Within r2SCAN meta-GGA, V7MnO12 (R-3) is found to have a net magnetization of 0.90 μ_B/atom.

Cu2InScO4 (P-3m1) (-0.75% biaxial strain in the (11-20) plane) was studied in DFT (PBE), where its calculated Eg^dir equals 1.009 eV.